DFT results

Compound, System, Method, Length of the new Ta-O bond in the product [Å]
hydroxylated bixbyite In2O3(111) with 3.4 bridging OH/nm², "reaction O-H* + Ta(NMe2)5 → O-Ta(NMe2)4* + HNMe2 (first ligand exchange), in-plane supercell area 1.78 nm²", r²SCAN+rVV10, 1.88